Calculated properties

Compound, Symmetry, Case, Theory, Result
rutile niobium dioxide, -, -, LDA, electronic DOS in a window of about ±0.2 eV centered on the Fermi energy 0.533 states/eV per atom
W3TiSe6Te2, Pmm2, -, PBE, electronic DOS in a window of about ±0.4 eV centered on the Fermi energy 0.336 states/eV per atom
trigonal ZrPCl, P3m1, +1.6% biaxial (0001) strain at constant perpendicular cell length, PBE+D3(BJ), minimum optical phonon frequency ω_min at the Γ point (imaginary modes negative) 128.1 cm-1; average high-frequency dielectric constant 9.483; static refractive index n(0) averaged over directions 3.079
trigonal Pb6S5Se, P-3m1, -, PBE, calculated band gap 0.23 eV